germanium antimonide [R3m] was studied in r²SCAN, where its shear modulus G equals 21 GPa and its modulus of elasticity in tension equals 52 GPa.